Calculated properties

* triclinic VPbCsI₆ in P1, no. 1: r2SCAN+U+rVV10 electron effective mass at 16° from the c axis 8.1 m0, effective mass of electrons at an angle of 6° to the normal of the (100) plane 11 m0, effective electron mass at 15° to the b* axis 15 m0
* trigonal VSnTlBr₆ in P312, no. 149: r2SCAN+U+rVV10 in-plane electron effective mass m*_ab 5.1 m0, m_e*[001] 38 m0
* trigonal InGeSe₃ in P3̄1m, no. 162: r2SCAN+rVV10 in-plane electron effective mass m*_ab 0.12 m0, m_e*[001] 0.20 m0
* monoclinic ZrTh₂Ba₃As₆ in C2/m, no. 12: r2SCAN+rVV10 electron effective mass along an axis tilted 2 degrees from [101] 0.22 m0, effective mass of electrons along the crystallographic b axis 0.24 m0, m_e* along [101̄] 0.25 m0
* Magnéli phase V₆O₁₁: r2SCAN+U m_e* at 4° from b 3.5 m0, electron mass 29° off the a-axis 4.6 m0, conduction-band effective mass at 25° from the normal to the (001) plane 15 m0
* trigonal MoCaKF₆ in P3̄1c, no. 163: r2SCAN+U in-plane electron effective mass m*_ab 0.62 m0, m_e*[001] 0.61 m0
* orthorhombic BeLuTlS₃ in Cmcm, no. 63: r2SCAN meta-GGA electron m* (∥ a) 0.73 m0, effective mass of electrons along the crystallographic b axis 2.9 m0, m_e*[001] 3.0 m0
* hexagonal Zr₆SrO₂F₂₂ in P6₃mc, no. 186: r2SCAN meta-GGA m_e*[001] 22 m0